DFT results

We ran DFT (LDA) on HfSiC2 (No. 25) and found that its energy of formation is 0.38 eV per atom.